DFT results

Ti5TaAl2C4 (space group P-3m1) by GGA-PBEsol -> lowest optical phonon at the zone centre (negative if imaginary) 66.81 cm⁻¹, resistivity from phonons at 300 K (in the basal plane) 20.97 μΩ cm, resistivity from phonons at 300 K (along c) 55.26 μΩ cm, electron-phonon coupling constant λ 0.223, electrons' mean free path at 300 K 8.810 nm
BaCuInSi2 (space group I-4m2) by PET-OMat-S (machine-learned potential) -> bulk modulus 62 GPa
Au4Se4Br3Cl (space group P1) by r²SCAN+D3(BJ) -> mean distance from Br to its nearest neighbour 2.451 Å
otavite (CdCO3) (space group R-3c) by M08-HX -> calculated band gap 8.09 eV
NiRh2 (space group I4/mmm) by PET-OMat-S (machine-learned potential) -> bulk modulus 222 GPa
CH2ClF (R-31) (space group P21), pressure: 1 GPa by HSE06+D3 -> calculated band gap 8.02 eV
Al4P3As (space group Amm2) by LDA -> energy of formation -0.60 eV/atom
RaNaSF (space group P4/nmm) by MS-PBEl -> hole mass (harmonic mean over directions) 1.244 m_e